At the optB86b-vdW on r2SCAN geometries level, interstitial Mg (Mg_i) diffusion in C1 W2 [P-31m] (remark: not checked against measurements) shows a migration energy in the (001) plane of 1.20 eV, an E_m (3D) of 2.15 eV and a highest saddle-point energy along the Mg diffusion path relative to bulk Mg of 6.62 eV.
According to RPBE ΔSCF on r2SCAN+rVV10 geometries, a surface Co atom (bonded to 9 Co, and to P of the adsorbate; 0.1 Å above the adsorbate-free surface's top heavy atom) beside intact adsorbed PH3 on pristine cobalt (0001) substrate (at a coverage of 1.19/nm²) (remark: its lab check passed, but had no case like this; its calibration, in a metal, may not carry over; at best metastable, as a reacted form is lower; about the mean of a spin-split line) has a Co 2p3/2 core-level binding energy relative to E_F (calibrated against one experimental peak) of 778.27 eV.